Computed values

r²SCAN+rVV10 gives Pt2SSeTe2 (R3m) a mean density of states in a window of roughly ±0.2 eV centred on EF of 0.538 states/eV per atom.